Simulation summary

compound, symmetry, system, functional, remark, result
W2SSe3, P3m1, -, DFT-LDA, -, mean atomic volume 19.0 Å³ per atom
GaAlP2, R3m, -, DFT (PBE), -, crystallographic density D_x 3.158 g/cm^3; average nearest-neighbor distance 2.382 Å; cell length a 3.894 Å; lattice parameter c 38.13 Å; average distance from P to its 4 nearest neighbors 2.384 Å
GeBrI, -, "atomically thin sheet, 2L, θ = 180°, I atop Br", DFT-LDA, doubtful, ionization energy 6.64 eV
lanthanum yttriate, P-3m1, superlattice period 2 + 2, PBE0@PBE, -, calculated bandgap energy 6.47 eV
MnCoAs2P2, P2, superlattice period 2 + 2, DFT-LDA, -, N(E) within ~0.4 eV of E_F 0.472 states/eV per atom; spin polarisation near the Fermi level -19.02 %; maximum site-projected spin moment 0.488 Bohr magnetons
MoSe2, -, "sheet, two layers, turned 180°, Se over Mo", HSE06@PBE, -, calculated minimum vertical band gap 2.069 eV
InGa2P3, P3m1, -, DFT (PBE), -, calculated bandgap energy 1.06 eV
Ta6BSi2, P-62m, -, DFT-LDA, -, N(E) within ~0.4 eV of E_F 0.848 states/eV per atom